Computed values

| Compound | Case | Theory | Remark | Fermi contact hyperfine constant of ⁷⁵As [MHz] | Axial hyperfine interaction parameter b for ⁷⁵As (where A∥ = a + 2b) [MHz] |
|---|---|---|---|---|---|
| GaAs | substitutional gold impurity at the gallium site (Au_Ga), charge 0, spin 1, about C3v symmetry, nucleus: As with 3 Ga at 2.42 to 2.43 Å and 1 Au at 2.47 Å, 2.47 Å from the atom with the most spin | r2SCAN on HSE06 geometries | the ground state is unsure; sensitive to the k-mesh; rough, as it's sensitive to the k-mesh; the isotropic part lacks core polarization; in a test radical the isotropic part was over 25% off the all-electron value | -15.5 | -5.56 |